When CoNi4Si10 (space group I4/mmm) (+1% biaxial strain in (001), no Poisson relaxation) is calculated with MACE-MPA-0 (machine-learned potential), the ΔE vs. the undeformed cell is 2.979 meV per atom and the average in-plane stress (σxx + σyy)/2 (tensile > 0) is 3.456 GPa. When VWO5 (space group I4mm) (external pressure of 6 GPa) is calculated with DFT (PBE), the volume per atom is 16.2 Å³ per atom. We ran DFT (PBEsol) on a sheet of TaMoS4 and found that its mean density of states in a window of roughly ±0.2 eV centred on EF is 0.443 states/eV per atom. We ran DFT (PBEsol) on a sheet of GeSb2Se2Te2 and found that its mean nearest-neighbor separation is 2.858 Å, its geometric thickness (center to center of the outermost atoms) is 10.55 Å, its a is 4.071 Å and its mean distance between the antimony site and the 6 closest atoms is 2.926 Å.